Simulation summary

compound, space group, system, functional, remark, result, experimental value
CuTiGe, I4/mmm, "(100) surface, 10.8 Å film", HSE06, -, calculated energy gap 0.00 eV, -
ordered Mg0.4Cd0.6Te (11-20) surface, No. 160, 4.6 Å film, r2SCAN, -, surface energy 0.27 J m-2, -
Sr2MgPd4Si3, No. 115, "germanium substituting for silicon (GeSi) (4-fold site), 1 in 12", PBEsol, -, substitution energy -0.09 eV, -
ordered AgGaS0.5Te1.5, No. 5, "neutral vacant gallium site (VGa), 32-atom cell, from the pure elements", OFR2, doubtful: it includes the strain energy of another functional's geometry, ΔE_f 2.81 eV, -
FePtCu2, P4mm, "(110) surface, 7.6 Å film", HSE06, -, calculated energy gap 0.00 eV, -
NiAs-type BaO, -, -, HSE06, -, lattice parameter a 3.781 angstrom; cell length c 6.592 angstrom; ρ_calc 6.237 g/cm³; average nearest-neighbor distance ⟨d_NN⟩ 2.735 angstrom; mean bond length at the O site for 6-fold coordination 2.735 angstrom, "BaO (cubic, Fm-3m): density = 5.992 g/cm³ (single crystal, 298 K)"
Mg6Y6Rh2Ag2ZnAu, No. 174, -, PBEsol, -, electronic density of states near the Fermi level (within about 0.4 eV) 0.743 states/eV per atom; mixing enthalpy with respect to P-6 Mg3Y3RhAgZn and P-6 Mg3Y3RhAgAu 2.309 meV atom⁻¹, -
TlCuTiTe3 (010) surface, No. 11, 3.9 Å film, PBEsol, -, valence band maximum below the vacuum level 5.34 eV, -
ScHfTi2Sb2, I4mm, -, PBEsol, -, lowest ω_opt(Γ) (< 0 if imaginary) 89.56 cm^-1, -
Ta2NbP, -, "film with its surfaces parallel to the (010) planes, about 14 Å thick (on the ordered crystal's own axes)", GAM, -, electronic density of states near the Fermi level (within about 0.2 eV) 0.692 states/eV per atom, -
hexagonal LaH3O3 (0001) surface, -, 3.8 Å film, HSE06, -, surface energy 0.33 J m-2, -
TaW3S2Se6, Pmm2, -, vdW-DF2, -, electronic density of states near the Fermi level (within about 0.4 eV) 0.333 states/eV per atom, -
YNi2Ga, -, "film with its surfaces parallel to the (11-20) planes, about 12 Å thick (on the ordered crystal's own axes), with Al for the outermost Ga", HSE06, -, calculated energy gap 0.00 eV, -
WCoPt (110) surface, No. 44, 10.9 Å film, mBEEF, -, electronic density of states near the Fermi level (within about 0.2 eV) 0.840 states/eV per atom, -
TiWSi, Pnma, "Mg substituting for Ti, 1 in 8", HSE06, -, electronic density of states near the Fermi level (within about 0.4 eV) 0.289 states/eV per atom, -
Ir3Al4 (0001) surface, No. 166, 13.5 Å film, r2SCAN, -, calculated energy gap 0.00 eV, -